Calculated properties

[DFT-LDA] tetragonal ZrNbO4 [P-4m2], indium incorporated on the zirconium sublattice (In_Zr), 1 in 4 (remark: doubtful): density of states within about 0.4 eV of the Fermi energy = 0.413 states/eV per atom
[AM05] orthorhombic TiTa2NbAl12 [Pmmm], neutral aluminum monovacancy (V_Al) (site 1 of 6), 32-atom cell: density of states within about 0.4 eV of the Fermi energy = 0.366 states/eV per atom
[optB88-vdW] TaWS4 [P-6m2], I substituting for S (next to 3 Ta), 1 in 16: density of states within about 0.4 eV of the Fermi energy = 0.255 states/eV per atom
[DFT (PBE)] orthorhombic Co4Pt3Pd [Cmmm]: density of states within about 0.4 eV of the Fermi energy = 1.161 states/eV per atom, DOS spin polarization near EF = -59.83 %, maximum atom-resolved spin moment = 1.883 μB
[r2SCAN meta-GGA] orthorhombic ordered Na0.5Li0.5MnS2 [Pmm2], arsenic incorporated on the sulfur sublattice (As_S) (site 1 of 4), 25% As (remark: not the ground state): density of states within about 0.4 eV of the Fermi energy = 0.222 states/eV per atom, DOS spin polarization near EF = 82.14 %, total magnetic moment per cell = 7.061 μB, maximum atom-resolved spin moment = 3.823 μB
[DFT-LDA] trigonal HfZrCrN3 [P3m1], neutral hydrogen interstitial (H_i), 24-atom cell: density of states within about 0.4 eV of the Fermi energy = 0.326 states/eV per atom, DOS spin polarization near EF = -7.27 %, total magnetic moment per cell = 7.707 μB, maximum atom-resolved spin moment = 1.944 μB
[DFT (PBEsol)] hexagonal TaNb2N3 [P-6m2]: density of states within about 0.4 eV of the Fermi energy = 0.109 states/eV per atom
[RPBE] orthorhombic IrCoPd2As2 [Pmn21], nickel incorporated on the palladium sublattice (Ni_Pd) (13-fold site), 25% Ni: density of states within about 0.4 eV of the Fermi energy = 0.488 states/eV per atom
[DFT (PBE)] Si3C2Ge [Pm], Sn substituting for Ge (site 1 of 2), 1 in 4: density of states within about 0.4 eV of the Fermi energy = 0.175 states/eV per atom
[DFT-LDA] hexagonal TaGaP [P-62m], arsenic incorporated on the phosphorus sublattice (As_P) (next to 3 Ga and 6 Ta), 16.7% As: density of states within about 0.4 eV of the Fermi energy = 0.484 states/eV per atom
[DFT (PBEsol)] rhombohedral LiAl [R-3m], neutral aluminum monovacancy (V_Al), under +2% of biaxial strain in the (111) plane, 32-atom cell: density of states within about 0.4 eV of the Fermi energy = 0.204 states/eV per atom
[revTPSS] tetragonal ordered Mn2RuSi0.5Ge0.5 [P-4m2] (remark: doubtful): density of states within about 0.4 eV of the Fermi energy = 0.455 states/eV per atom, maximum atom-resolved spin moment = 2.743 μB
[r2SCAN+rVV10] trigonal ordered Hf0.5Zr0.5SeTe [P-3m1] (remark: doubtful): density of states within about 0.4 eV of the Fermi energy = 0.215 states/eV per atom
[DFT (PBE)] cubic ordered Ba0.75Sr0.25 [Fm-3m], neutral barium monovacancy (V_Ba) (next to 8 Ba), 32-atom cell: density of states within about 0.4 eV of the Fermi energy = 1.112 states/eV per atom
[SCAN] W3Mo2N5 [Cm], Ta substituting for W (site 3 of 3), 16.7% Ta (remark: doubtful: the cells may differ in a second way, such as a distortion that only some of them made, so their differences needn't come from the stated change): density of states within about 0.4 eV of the Fermi energy = 0.458 states/eV per atom
[DFT (PBEsol)] triclinic Hf2Ti4C3N3 [P1], neutral carbon monovacancy (V_C) (site 3 of 3), 24-atom cell: density of states within about 0.4 eV of the Fermi energy = 0.332 states/eV per atom